First-principles data

## zinc-blende InP (#216), In self-interstitial, most stable geometry for each charge state
r2SCAN results
relaxation volume in charge state +2 with the Fermi level at the valence band maximum: 32.3 Å3
defect relaxation volume in charge state +2 at E_F = E_CBM: 59.7 Å3
∂E^f/∂ε_biax, (001) plane, tensile ε > 0, q = +2, E_F = VBM: -125 meV/%
first derivative of the defect formation energy with respect to tensile strain, [110] uniaxial stress, q = +2, Fermi level pinned at the top of the valence band: -62 meV/%

## rhombohedral AlLaO3 (#167), pair made of a Mg-on-Al substitution and a Si-on-Al substitution, most stable geometry for each charge state
DD-r2SCAN results
remark: rough, as the host's stress is far from linear; not checked against measurements
V_rel (q = 0): 2.1 Å3
dE_f/dε for biaxial strain in the (001) plane, tension positive, q = 0: -46 meV/%
strain derivative of the defect formation energy for uniaxial stress along [100] (tensile strain positive), charge state 0, minimum over defect orientations: -16 meV/%
maximum ∂E_form/∂ε over orientations, uniaxial tension along [100] with lateral relaxation, charge state 0: -1 meV/%

## beta-Ga2O3 (C2/m), S on O's site next to S on O's site, in its lowest form at each charge
DD-r2SCAN results
remark: the pair may not be bound; not checked against measurements
V_rel (q = 0): 22.1 Å3
dE_f/dε for biaxial strain in the (001) plane, tension positive, q = 0: -235 meV/%
strain coefficient of the formation energy for uniaxial stress along [100], tension positive, charge state q = 0: -3 meV/%

## C-type Sc2O3, pair made of a F-on-O substitution and a Zr-on-Sc substitution, most stable geometry for each charge state
DD-r2SCAN results
remark: not checked against measurements
relaxation volume in charge state -1 with the Fermi level at the valence band maximum: 9.6 Å3
defect relaxation volume in charge state -1 at E_F = E_CBM: 8.3 Å3

## diamond (C), pair made of a substitutional Al atom and a substitutional N atom, most stable geometry for each charge state
r2SCAN results
V_rel (q = 0): 9.5 Å3
dE_f/dε for biaxial strain in the (001) plane, tension positive, q = 0: -478 meV/%
strain derivative of the defect formation energy for uniaxial stress along [110] (tensile strain positive), charge state 0, minimum over defect orientations: -246 meV/%
maximum ∂E_form/∂ε over orientations, uniaxial tension along [110] with lateral relaxation, charge state 0: -225 meV/%

## wurtzite GaN (#186), pair made of a S-on-N substitution and a missing N atom, most stable geometry for each charge state
HSE06 results
remark: not checked against measurements
relaxation volume in charge state +1 with the Fermi level at the valence band maximum: 11.2 Å3
defect relaxation volume in charge state +1 at E_F = E_CBM: 17.3 Å3
∂E^f/∂ε_biax, (001) plane, tensile ε > 0, q = +1, E_F = VBM: -211 meV/%
dE_f/dε for uniaxial stress ∥ [100] (ε > 0 in tension, q = +1, E_F = E_VBM, min. over orientations): -116 meV/%
max ∂E_form/∂ε for [100] uniaxial stress, tension positive, maximum taken over orientations, charge state q = +1, ε_F = VBM: -20 meV/%

## alpha-Ge, Bi–vacancy pair, most stable geometry for each charge state
HSE06 results
relaxation volume in charge state -2 with the Fermi level at the valence band maximum: -3.9 Å3
defect relaxation volume in charge state -2 at E_F = E_CBM: -20.2 Å3
min. slope of formation energy vs. (001) biaxial tensile strain across orientational variants of the defect, q = -2, E_F = VBM: 5 meV/%
maximum dE_f/dε over defect orientations for biaxial tensile strain in the (001) plane, q = -2, E_F at the VBM: 32 meV/%
dE_f/dε for uniaxial stress ∥ [110] (ε > 0 in tension, q = -2, E_F = E_VBM, min. over orientations): -31 meV/%
max ∂E_form/∂ε for [110] uniaxial stress, tension positive, maximum taken over orientations, charge state q = -2, ε_F = VBM: 36 meV/%

## ordered Hf0.5Zr0.5O2 (#7), pair made of a W-on-Hf substitution and an Y-on-Hf substitution, ordered alloy, ground-state structure in each charge state
DD-r2SCAN results
remark: not checked against measurements
relaxation volume in charge state +1 with the Fermi level at the valence band maximum: 2.1 Å3
defect relaxation volume in charge state +1 at E_F = E_CBM: 4.3 Å3
∂E^f/∂ε_biax, (001) plane, tensile ε > 0, q = +1, E_F = VBM: -53 meV/%
first derivative of the defect formation energy with respect to tensile strain, [100] uniaxial stress, q = +1, Fermi level pinned at the top of the valence band: -45 meV/%